Simulation summary

With rev-vdW-DF2, we obtain for an adlayer of CHC on Si/Ti-terminated C54-TiSi2(131) (axes a < b < c) (1.11 nm² cell) (remark: the surface itself rearranges; at best metastable in rev-vdW-DF2) a Φ at 10.9 adsorbates per nm² of 3.91 eV and a mean Bader partial charge summed over each adsorbate, at 10.9 adsorbates per square nanometer of -1.32 e.
With transition-state theory on ωB97M-V//PBE0-D3(BJ), we obtain for the gas-phase reaction Zr(OEt)4 + H2S → Zr(OEt)3(SH) + EtOH (remark: not checked against measurements; the saddle lies below the separated products; the barrier from the reactants' complex may be much higher) a lg(k′/s⁻¹) at 200 °C and 100 Pa coreactant partial pressure, pseudo-first-order of 0.4, a lg(k′/s⁻¹) at 300 °C and 100 Pa coreactant partial pressure, pseudo-first-order of 0.7 and a lg(k′/s⁻¹) at 400 °C and 100 Pa coreactant partial pressure, pseudo-first-order of 0.9.